| compound | space group | case | theory | remark | isotropic ²⁷Al hyperfine coupling a [MHz] | axial ²⁷Al hyperfine coupling b (A∥ = a + 2b) [MHz] |
|---|---|---|---|---|---|---|
| α-aluminum(III) oxide | R-3c | Hf_Al–v_Al, charge -1, spin 1/2, about C1 symmetry, nucleus: Al with 6 O at 1.84 to 1.99 Å, 1.99 Å from the atom with the most spin | hybrid DFT (HSE06) | the isotropic part lacks core polarization | -12.0 | 0.98 |
| wurtzite AlN | P63mc | Ca on Al's site next to interstitial H, charge +1, spin 1/2, about C1 symmetry, nucleus: Al with 4 N at 1.85 to 1.94 Å, 1.94 Å from the atom with the most spin | PBEsol on HSE06 geometries | the isotropic part lacks core polarization | -15.5 | 0.73 |